Simulation summary

MgMnO<sub>6</sub>Te in P-31c, at a temperature of 600 K / r2SCAN+U / median v<sub>g</sub> (heat carriers, highest-κ direction) 3.2 km s⁻¹ / median phonon lifetime (heat-carrying modes, κ<sub>max</sub> direction) 4.5 ps
CaCuS<sub>2</sub>TeY in Cmcm, at a temperature of 600 K / r²SCAN / v<sub>median</sub> of heat carriers along the axis of smallest κ 1.9 km s⁻¹ / median phonon scattering time for heat-carrying modes in the direction of poorest heat conduction 8.2 ps